clean Ru(0001), band of the W-C stretch of C bonded to O and W (2 modes per cell) at the reacting site after the step W(CO)6 → W(CO)5* + CO*, 1.0 nm² cell by GGA-PBEsol (remark: not checked against measurements; the product may have lower forms) -> integrated IR absorption intensity per cell, polarised along the surface normal 4.7 km/mol
α-cristobalite SiO2(101) with 4.9 single silanols per nm², band of the Si-O stretch of OH bonded to Si (mixed with the bend of OH bonded to Si; motion of the slab's own bonds; 5 modes per cell) at the reacting site before the step O-H* + SiH2I2 → O-SiH2I* + HI, 1.6 nm² cell by GGA-PBEsol (remark: not checked against measurements) -> integrated IR absorption intensity per cell, polarised along the surface normal 300 km/mol